Simulation summary

When Ge2BiGa3S8 (space group C222) is calculated with PET-OMat-S (machine-learned potential), the volume per atom is 20.8 A^3/atom. We ran PBEsol on CdMn2SiO6 (space group P-3m1) (remark: not the ground state) and found that its volume per atom is 10.8 A^3/atom.